Task: estimate the RPBE at r²SCAN's lattice result for the oxygen interstitial complexed with the hydrogen interstitial in diamond cubic Si (q = -1, point group Cs).
Answer: length of the H–Si bond at the defect center in a supercell of 64 lattice sites with single-k-point sampling 1.655 Å and shortest O–Si bond length at the defect (64-site supercell, single k-point) 1.623 Å